Formula, Symmetry, System, Theory, Calculated lowest direct band-gap energy E_dir [eV]
Sc2CuAgS4, I-4, -, HSE03, 2.483
HT-CoLiO2, -, -, GW (G0W0@PBE), 1.848
BiSc3N4, C2/m, on the lattice of YSc3N4, PBE, 1.213
GeSi5N8, Pm, "+2% uniaxial deformation along [010], cell otherwise fixed", r2SCAN, 4.620